- Ba2Ca2SbBiS (space group I4mm): MACE-MPA-0 (machine-learned potential) ΔHf -1.34 eV per atom
- PdNiTe (space group No. 62): r²SCAN+rVV10 ΔHf -0.26 eV per atom
- MoCu (space group No. 123): DFT (LDA) ΔHf 0.24 eV per atom
- Ta6CrRu (space group No. 139): DFT-PBEsol ΔHf -0.14 eV per atom
- Pd6AgZn2 (space group Fmmm): DFT (r2SCAN) ΔHf -0.29 eV per atom
- Pb3Mg2Sn3S8 (space group No. 8): PET-MAD-S 1.6 (machine-learned potential) (remark: doubtful: it relaxed to a cell whose proportions differ from the given one's by over 8%) ΔHf -0.81 eV per atom
- Ca2LaAg2Al7 (space group R-3m): DFT-PBEsol ΔHf -0.38 eV per atom
- Ba3SrPt8Ge2Sb6 (space group Fmm2): DFT (r2SCAN) ΔHf -0.87 eV per atom
- RhAl8 (space group No. 139): WC (remark: doubtful: it includes the strain energy of another functional's geometry) ΔHf -0.23 eV per atom
- ordered Si0.5Sn0.5 (space group No. 199): DFT-PBEsol ΔHf 0.27 eV per atom
- Mg3NiIn3Ge2 (space group No. 189): DFT (r2SCAN) ΔHf -0.13 eV per atom
- CuInCl4 (space group No. 82): PET-OMAD-S (machine-learned potential) (remark: doubtful: it relaxed to a cell whose proportions differ from the given one's by over 8%) ΔHf -0.86 eV per atom